ZnGa₂GeO₆ (I4/m) / DFT-PBEsol / volume 11 Å³ per atom